Computed values

compound & case & theory & remark & (+/0) charge transition level below the CBM [eV] & (0/-) charge transition level below the CBM [eV] & (+/0) charge transition level above the VBM [eV] & (0/-) charge transition level above the VBM [eV] \\
\hline
N on O's site in amorphous In-Ga oxide (In:Ga = 1:1) & at an O site originally bonded to Ga at 1.88 Å, Ga at 1.90 Å, In at 2.18 Å & HSE06 & a learned potential made the glass; not checked against measurements, and a related check on crystals missed; a single hole may be bound too weakly; one site in one model; may include the glass's own relaxation & 0.21 & 1.10 & 2.38 & 1.49 \\